Simulation summary

Task: estimate the HSE06 result for In₄Al₂Sb₃As₃ [P4̄m2] (+2.4% biaxial strain in the (001) plane) (remark: doubtful).
Answer: refractive index at 589 nm 3.906 and extinction coefficient at 589 nm 0.905

Task: estimate the PBEsol result for W₅Mo₇ [P2/m] (-1% biaxial strain in the (001) plane) (remark: doubtful).
Answer: refractive index at 589 nm 3.969

Q: What does rMS-RPBEl give for Pb₃HgTe₄ [P4/mmm] (at 6 GPa) (remark: doubtful)?
A: The refractive index at 589 nm is 4.029.

Q: What does r2SCAN give for CsCl-type TiIr (remark: doubtful: two programs disagree under PBEsol)?
A: The refractive index at 589 nm is 3.687 and the extinction coefficient at 193 nm is 2.524.

Q: What does rev-vdW-DF2 give for HfS₂ [P6̄m2] (remark: doubtful)?
A: The refractive index at 589 nm is 2.406 and the extinction coefficient at 589 nm is 0.987.
Experiment gives HfS2 (P-3m1) a refractive index of 2.49.

Task: estimate the r2SCAN result for Ag₄Ge [P4/nbm] (remark: doubtful: two programs disagree under PBEsol).
Answer: refractive index at 589 nm 2.436, extinction coefficient at 589 nm 4.209 and refractive index at 193 nm 0.972

Q: What does PBEsol give for Mg₃IrO₆ [R3̄]?
A: The refractive index at 589 nm is 1.582 and the refractive index at 193 nm is 1.952.

Task: estimate the rMS-RPBEl result for PdO2F5 [P1] (at 1.5 GPa) (remark: doubtful).
Answer: refractive index at 589 nm 1.764 and extinction coefficient at 589 nm 0.763

Task: estimate the PBEsol result for Pb₂CdSnSe₄ [Cmmm] (remark: doubtful: two programs disagree under PBEsol).
Answer: refractive index at 589 nm 5.221

Task: estimate the r2SCANh result for Sn₂MgO₃ [Pmn2₁] (+2% biaxial strain in the (001) plane) (remark: doubtful).
Answer: refractive index at 589 nm 2.516

Q: What does revTPSS give for ScPtNS [P4/mmm]?
A: The refractive index at 589 nm is 1.840, the refractive index at 193 nm is 1.925 and the extinction coefficient at 193 nm is 1.688.

Q: What does r2SCAN give for KAgCl₃ [R3̄c] (started as R3c)?
A: The refractive index at 589 nm is 0.740, the extinction coefficient at 589 nm is 0.911, the refractive index at 193 nm is 1.744 and the extinction coefficient at 193 nm is 0.474.